First-principles data

MS-B86bl run on TiPt2Se6 (P-3m1), at 6 GPa finished: density of states within about 0.2 eV of the Fermi level = 0.241 states/eV per atom